First-principles data

GeSSe [P3m1], 2D form, thickness 1 layer
functional: HSE06+D3(BJ)
remark: doubtful
VBM depth below vacuum: 6.07 eV

Ge<sub>2</sub>SSe, neutral missing Se atom in a sheet, 32 atoms/cell
functional: LDA
remark: doubtful
VBM depth below vacuum: 4.67 eV

zinc-blende SnGe, (110) face, 10.8 Å slab, dangling bonds saturated with H
functional: PBE
VBM depth below vacuum: 4.49 eV

stishovite (SiO2) [P42/mnm], (110) surface, 6.0 Å film
functional: RPBE
VBM depth below vacuum: 8.01 eV
experimental value: SiO2 (amorphous): ionisation energy 9.4 eV

zinc-blende gallium nitride, (110) face, d<sub>slab</sub> = 6.4 Å
functional: HSE06@PBE
VBM depth below vacuum: 6.64 eV
experimental value: GaN (P63mc): ionisation energy 7.5 eV (p-type; sum of electron affinity and band gap)

SiMoN<sub>2</sub>H<sub>4</sub> [Amm2], 2D form, thickness 1 layer
functional: HSE06@PBE
VBM depth below vacuum: 7.00 eV

Si<sub>2</sub>CGe [P3m1], (11-20) face, d<sub>slab</sub> = 8.7 Å
functional: PBE
VBM depth below vacuum: 4.52 eV

potassium fluoride, (110)-oriented film, ~11 Å thick, outermost K replaced by Ag
functional: PBEsol
VBM depth below vacuum: 6.33 eV